Computed values

With r2SCAN meta-GGA, we obtain for orthorhombic Ir6Ni5Fe [Immm] a net magnetization of 0.1 Bohr magnetons per atom.

With r2SCAN+rVV10, we obtain for triclinic C12H17MnN3 [P-1] a net magnetization of 0.0 Bohr magnetons per atom.

With r2SCAN meta-GGA, we obtain for YScSb [P4/nmm] a net magnetization of 0.1 Bohr magnetons per atom.

With r2SCAN meta-GGA, we obtain for tetragonal RuV2Ti2 [I4/mmm] a net magnetization of 0.0 Bohr magnetons per atom.

With r2SCAN+rVV10, we obtain for monoclinic ReAg3I2Cl6 [C2/m] a net magnetization of 0.2 Bohr magnetons per atom.

With r2SCAN meta-GGA, we obtain for orthorhombic WV14Ti [Cmmm] a net magnetization of 0.1 Bohr magnetons per atom.

Calculations on triclinic Ni4CuLa5Sr5O20 [P1] with r2SCAN+U yield a net magnetization of 0.1 Bohr magnetons per atom.

With r2SCAN meta-GGA, we obtain for orthorhombic FeScP [Pnma] a net magnetization of 0.7 Bohr magnetons per atom.

With r2SCAN+U, we obtain for K2NiZr2F12·6H2O [P21/c] a net magnetization of 0.1 Bohr magnetons per atom.

Calculations on monoclinic InLa2Ge [P21/m] with r2SCAN meta-GGA yield a net magnetization of 0.3 Bohr magnetons per atom.

Calculations on Y3ZnSi2 [Pnma] with r2SCAN meta-GGA yield a net magnetization of 0.0 Bohr magnetons per atom.

With r2SCAN+U, we obtain for rhombohedral BaFe2O7B2 [R32] a net magnetization of 0.0 Bohr magnetons per atom.

Calculations on NaTl3Fe2Cl8 [C2] with r2SCAN+U+rVV10 yield a net magnetization of 0.0 Bohr magnetons per atom.

Calculations on orthorhombic PtIrNiHf [Pmmm] with r2SCAN meta-GGA yield a net magnetization of 0.2 Bohr magnetons per atom.

With r2SCAN+U, we obtain for Cr2PaNpO8 [C2] a net magnetization of 0.7 Bohr magnetons per atom.

With r2SCAN meta-GGA, we obtain for tetragonal ZnPtNi2 [P4/mmm] a net magnetization of 0.3 Bohr magnetons per atom.